DFT results

Formula, Symmetry, Case, Method, Remark, Result
reaction SiHOH* → OH* + SiH* on Mo/Si-terminated tetragonal MoSi2(110), -, -, harmonic transition-state theory on r2SCAN+rVV10//rev-vdW-DF2, the same calculation in rev-vdW-DF2 missed its lab check on barriers, base-10 logarithm of the forward reaction rate constant in s⁻¹ at 200 °C -0.2; base-10 logarithm of the forward reaction rate constant in s⁻¹ at 300 °C 2.0; base-10 logarithm of the forward reaction rate constant in s⁻¹ at 400 °C 3.6; base-10 logarithm of the per-site reverse rate constant in s⁻¹ at 300 °C and unit coverages 3.9
CH3F* on Ir(111), -, -, optB88-vdW//rev-vdW-DF2, the same calculation in rev-vdW-DF2 missed its lab check, "adsorption energy ΔE_ads (exothermic negative) -0.28 eV; E_form (ref. CH4(g), HF(g), H2(g)) 0.79 eV"
Si-I, -, "Sn_Si–C_i, charge +1, spin 1/2, about Cs symmetry, nucleus: Si with 1 C at 1.83 Å, 3 Si at 2.33 to 2.65 Å and 1 Sn at 2.70 Å, 1.83 Å from the atom with the most spin", hybrid DFT (HSE06), sensitive to the k-mesh, N↑ − N↓ in the atom's Voronoi cell 0.012 electrons; s-projected spin magnetization within the atom's PAW sphere -0.004 electrons; p-projected spin magnetization within the atom's PAW sphere -0.011 electrons; d-projected spin magnetization within the atom's PAW sphere 0.014 electrons
solid-state SbCl5, -, "molecular crystal, space group C2221", r2SCAN-D4//rev-vdW-DF2, the same calculation in rev-vdW-DF2 missed its lab check on differences between like compounds; melting and decomposition are ignored, vapour pressure at -50 °C expressed as log₁₀(p/Pa) 0.9; vapour pressure at 0 °C expressed as log₁₀(p/Pa) 3.1; vapour pressure at 25 °C expressed as log₁₀(p/Pa) 3.9; vapour pressure at 50 °C expressed as log₁₀(p/Pa) 4.6; T_subl at p_sat = 1 Torr 248 K
β-Si3N4, P63/m, "interstitial Ti, charge +2, spin 1, about S6 symmetry, nucleus: Si with 4 N at 1.72 to 1.78 Å, 3.47 Å from the atom with the most spin, mean of 6 alike", DD-PBE0 on HSE06 geometries, -, N↑ − N↓ in the atom's Voronoi cell 0.002 electrons
HBr attack on an InCl2(H2O)-SbH2 cluster representing InSb with In–Sb bond rupture in aqueous medium, -, "pathway with the new ligand coordinating to the metal first, 3 additional explicit waters, preformed etchant complex at 1 mol/L", LC-ωPBE-D3(BJ)/SMD//B3LYP-D4, this method missed its lab check; includes the metal's uptake of water; the metal may hold too few waters, "G_rel of the reactant complex (RC) at 25 °C, with the infinitely separated reactants set to zero 18.2 kJ/mol; G_rel of the 1st TS (forming In–Br bond, 25 °C, zero at separated reactants) 28.7 kJ/mol; Gibbs free energy at 25 °C of intermediate Int1 (after the metal binds a new ligand other than water, before bond cleavage) referenced to the infinitely separated reactants -15.3 kJ/mol; ΔG(separated reactants → TS2) at 25 °C (H transfer) 50.6 kJ/mol; Gibbs free energy of the second intermediate (bond intact, new non-water ligand on the metal) relative to the separated reactants at 25 °C 3.1 kJ/mol; free energy of the third transition state (In-Sb bond breaking) with respect to the isolated reactants at 25 °C 13.1 kJ/mol"
gas-phase oxidative addition RhCp(CO) + HCl → RhHCpCl(CO), -, -, ωB97X-D3(BJ), -, chlorine–hydrogen distance across the broken bond in the product 2.65 angstrom; residual Cl···H Mayer bond order in the product after cleavage of that bond 0.00; length of the newly formed Rh–Cl bond in the product 2.32 angstrom; MBO(Rh–Cl) for the new bond in the product 0.86; length of the newly formed Rh–H bond in the product 1.53 angstrom; MBO(Rh–H) for the new bond in the product 0.86
monoclinic HfO2, P21/c, "Si on Hf's site next to a vacancy of Hf, charge -3, spin 1/2, about C1 symmetry, nucleus: Hf with 7 O at 2.02 to 2.26 Å, 3.65 Å from the atom with the most spin", hybrid DFT (HSE06), the isotropic part lacks core polarization, ¹⁷⁷Hf principal hyperfine coupling constant (smallest in magnitude) -1.59 MHz; hafnium-177 hyperfine interaction tensor eigenvalue with the middle absolute value -1.80 MHz; largest-magnitude principal value of the ¹⁷⁷Hf hyperfine tensor -1.84 MHz
gaseous VI2, -, -, ωB97M-V//PBE0-D3(BJ), -, energy of the broken-symmetry doublet relative to the quartet 80.6 kJ/mol
the reaction NH3* + F* → NH2* + HF* on Si-terminated PtSi(011) (axes b < a < c), -, -, rev-vdW-DF2, this method missed its lab check; the saddle is mainly another motion than the bond's breaking; the top lies below the separated reactants or products, activation energy E_a (reference: reactants adsorbed separately) 1.45 eV
SiO2 on Si0.75Ge0.25(001) strained to Si, -, "Si dangling bond (backed by two Si and one Ge, a centre of the Pb family) near the interface, 0.9 Å into the Si0.75Ge0.25 from interface 1, total charge -1, reaction: Si-H → H in one of that atom's back bonds", DFT (r2SCAN), "one path at one site in one model; a carrier stays in the bands, so the reacting atoms have another charge; only H's modes are counted, with one too many at the saddle; the same calculation in HSE06 missed its lab check", "ZPE(TS) − ZPE(initial state), H isotope 0.000 eV; zero-point energy correction to the forward activation energy, with deuterium 0.000 eV; ΔE_ZPE,rev (H) -0.007 eV; change in reverse barrier height due to zero-point energy, D case -0.005 eV; zero-point energy correction to the reaction energy, with hydrogen 0.008 eV; ΔZPE of reaction for D 0.005 eV"
gas-phase reaction MoO2Cl2(NCMe) → MoO2Cl2 + MeCN, -, NCMe: acetonitrile, a collision-limit estimate on PBE0-D3(BJ), not checked against measurements; at the collision or kT/h limit, log10 of an upper bound on the high-pressure rate constant in s⁻¹ at 200 °C 13.0
the reaction CH3OH* → CH2OH* + H* on Ru(10-15) precovered with 1.8 PhEt per nm², -, "1.69 nm² cell, PhEt: ethylbenzene", RPBE//rev-vdW-DF2, "the reactant is unbound in this method, so this means little", E_a from the adsorbed reactant 0.71 eV
the gas-phase dissociative electron attachment e⁻ + Sn(allyl)2 → Sn(allyl)⁻ (rearranged) + allyl, -, -, PBE0-D3(BJ)//ωB97X-D3(BJ), not checked against measurements, thermodynamic threshold (T = 0 K) 0.99 eV
gamma-InSe, R3m, interstitial Cl, hybrid DFT (HSE06), a lower state may be missing; a charge may not be stable; this method missed its lab check, (+1/-1) defect level above the top of the valence band 1.09 eV; (+1/-1) defect level below the bottom of the conduction band 0.07 eV
a parallel bilayer of WS2 on MoS2 in AbA BcB stacking, -, "sites lettered from the bottom, anions in capitals, strained to a common lattice, doped by two symmetric gates, carriers at 300 K, atoms held fixed, steps are vacuum above minus below, each extrapolated to the plane midway between the outermost atoms", r2SCAN+rVV10, this method missed its lab check, potential step ΔV at 3×10¹³ cm⁻² electron doping 260.6 mV
"unsupported MgO(210) film (NaCl structure, Fm-3m, 11 cation layers)", -, nothing adsorbed on either face, r2SCAN+rVV10, not checked against measurements, average bond length d_avg of surface O coordinated to 4 metal atoms 2.06 angstrom; average q_Bader of surface O bound to 4 cations -1.66 e; average bond length d_avg of surface O coordinated to 5 metal atoms 2.04 angstrom; average q_Bader of surface O bound to 5 cations -1.66 e
cubic AlP, -, "Sn_P, chemical potentials referenced to the elemental phases", hybrid DFT (HSE06), not checked against measurements, E_form (E_F at midgap) 3.55 eV; thermodynamically stable charge state at E_F = E_VBM + E_g/2 0.00 e; charge-state +2 formation energy (E_F at the VB maximum) 2.79 eV; charge-state +1 formation energy (E_F at the VB maximum) 2.86 eV; charge-state 0 formation energy (E_F at the VB maximum) 3.55 eV; charge-state -1 formation energy (E_F at the VB maximum) 4.78 eV
gaseous Mo(dmae)2, -, name: bis(2-dimethylaminoethoxo)molybdenum, ωB97M-V//ωB97X-D3(BJ), a ground state's spin is unsure, "molybdenum 4d content of the orbital vacated by vertical electron removal 68 %; oxygen 2p content of the orbital vacated by vertical electron removal 27 %; r_rms (ionized orbital, vertical ionization) 1.6 angstrom"
[AsO2(HO2)2]- in aqueous media, -, "distorted tetrahedral, singlet, ligand bound by 2 O, protonated at O ×2; ligand, in any protonation state: peroxide", B3LYP-D4/C-PCM with no outer waters, -, highest harmonic vibrational frequency 3701 cm^-1
Ca5Cu2Cd, "I4/mcm, #140", r2SCAN-relaxed structure, r2SCAN + spin-orbit coupling + Boltzmann transport with a constant relaxation time, the same calculation in r2SCAN missed its lab check on Hall coefficients for a constant mean free path; a component's sign depends on the scattering that is assumed, "initial slope dρ_H/dB of the ordinary Hall resistivity for B ∥ a at 295 K (negative if electron-like) -5.23 ×10⁻¹⁰ m³/C; ordinary Hall coefficient R_0 in the low-field limit (T = 295 K, H ∥ c, negative for electrons) -3.40 ×10⁻¹⁰ m³/C; directionally averaged low-field Hall coefficient R_0 at T = 295 K -4.62 ×10⁻¹⁰ m³/C"
a single Ru adatom on two layers of pseudomorphic Mo on Ta(110), -, -, r2SCAN+rVV10, this method missed its lab check on metal adatoms; the added element's arrangement is assumed, "E_ads (vs. isolated atom, negative = bound) -5.934 eV"
amorphous SiO2 slab bearing 4.1 OH per square nanometer of surface, -, "band of the Si-O stretch of OH bonded to Si (mixed with the bend of OH bonded to Si; the higher in wavenumber of 2 such; one mode per cell) at the reacting site after the step O-H* + SiMe3Cl → O-SiMe3* + HCl, in-plane cell area of 1.5 nm²", r2SCAN+rVV10, "not checked against measurements; one small patch, and a learned potential made the glass; the product may have lower forms", per-cell infrared absorption intensity for light polarized normal to the surface 130 km/mol
near-interface N dangling bond back-bonded to three Ga atoms in Al2O3/GaN(0001), -, "1.0 Å into the GaN from interface 2, the N face, (000-1), of GaN against Al2O3, total charge 0, reaction: N• + H2 → N-H + H", r2SCAN+rVV10, one path at one site in one model; the start is hardly a minimum; not checked against measurements, ΔE_IS vs. DB⁰ + H2(g) 0.35 eV
gas-phase silylation Si(CH3)3(N(CH3)2) + SiH4 → CH3Si(CH3)2SiH3 + HN(CH3)2, -, -, PW6B95-D3(BJ)//ωB97X-D3(BJ), not checked against measurements, ΔH_rxn at 298 K 58.5 kJ/mol
"Cl-doped amorphous In-Zn-O (one Cl_O, In:Zn = 1:2)", -, O site originally coordinated by two Zn at 1.95 and 2.03 Å and two In at 2.12 and 2.51 Å, HISS, a learned potential made the glass; not checked against measurements; one site in one model, "reaction energy for filling the oxygen vacancy with ½Cl2 (charge state 0 → +1, Fermi level at the CBM, negative if favorable) -2.21 eV; reaction energy for filling the oxygen vacancy with ½Cl2 (charge state +2 → +1, Fermi level at the CBM, negative if favorable) -2.56 eV"
Cl atom loss from gaseous CuClBr to form CuBr, -, -, r2SCAN-D4//ωB97X-D3(BJ), not checked against measurements; the double hybrid and the other functionals disagree, BDE(0 K) 3.22 eV
InGaZnO4 (amorphous), -, "O atom (of a hydroxyl; neighbours Zn at 2.10 Å (which has 5 O), In at 2.12 Å (6 O), In at 2.25 Å (6 O); H at 0.975 Å; 0.98 Å from the defect) at interstitial H (charge -1; as a hydroxyl; nearest metals Zn at 2.1 Å, Ga at 2.4 Å, In at 2.5 Å, Zn at 2.6 Å and Zn at 2.7 Å)", LAK ΔSCF on r2SCAN geometries, "a learned potential made the glass; metals trap two of the electrons, and in HSE06 such forms are almost never as stable as charge +1; includes a lasting rearrangement of the glass; without the cell's charged background, about 0.2 eV higher per unit of positive charge", O 1s XPS binding energy shift vs. the mean over O atoms in the defect-free film 1.55 eV
gas-phase reaction SiCl(OH)3 → SiCl(OH)2 + OH, -, -, a collision-limit estimate on ωB97M(2)//PBE0-D3(BJ), not checked against measurements, log10 of an upper bound on the high-pressure rate constant in s⁻¹ at 200 °C -43.8; log10 of an upper bound on the high-pressure rate constant in s⁻¹ at 300 °C -32.9; log10 of an upper bound on the high-pressure rate constant in s⁻¹ at 400 °C -25.3
diamond-cubic Ge, "Fd-3m, #227", "As_Ge–N_Ge, at the measured lattice, charge 0, atom: As with 3 Ge at 2.45 to 2.46 Å and 1 N at 3.14 Å, part of the defect", r2SCAN ΔSCF, such values missed their lab check; one k-point can split like atoms by about 0.3 eV, As 3d core-level binding energy shift relative to substitutional As on the Ge site in charge state +1 -1.06 eV; initial-state contribution to the As 3d core-level shift relative to substitutional As on the Ge site in charge state +1 -1.15 eV; final-state relaxation contribution to the As 3d BE shift (reference: As on the Ge sublattice at charge +1) 0.09 eV
amorphous Ga2O3, -, "Ga atom (with a share of the trapped electrons; neighbours O at 1.85, 1.93, 2.04 and 2.12 Å; nearest metal Ga at 2.48 Å; 2.69 Å from the defect) at interstitial H (charge -1; as a hydroxyl; nearest metals Ga at 2.4 Å, Ga at 2.7 Å, Ga at 3.6 Å, Ga at 3.7 Å and Ga at 3.7 Å)", DFT (r2SCAN), "not checked against measurements; a learned potential made the glass; metals trap two of the electrons, and in HSE06 such forms are almost never as stable as charge +1; without the cell's charged background, about 0.2 eV higher per unit of positive charge; with the core hole its sign may differ", Ga 1s BE shift (initial state only) vs. mean Ga BE of the defect-free film -0.20 eV; initial-state Ga 1s core-level shift (CLS) from the same atom's binding energy in the pristine structure 0.05 eV
amorphous oxide of In and Zn in the atomic ratio 1:3, -, "O atom (bonded to 2 In and 2 Zn; 3.05 Å from the defect) (the lower in shift of 2 such) at an O vacancy holding one H (charge +1; as H on metal; the missing O was bonded to 1 In and 3 Zn; nearest metals Zn at 2.0 Å, Zn at 2.0 Å, In at 2.4 Å, Zn at 2.4 Å and Zn at 3.2 Å)", DFT (r2SCAN), "not checked against measurements; a learned potential made the glass; without the cell's charged background, about 0.2 eV higher per unit of positive charge; with the core hole its sign may differ", O 1s BE shift (initial state only) vs. mean O BE of the defect-free film -0.13 eV; initial-state O 1s core-level shift (CLS) from the same atom's binding energy in the pristine structure 0.01 eV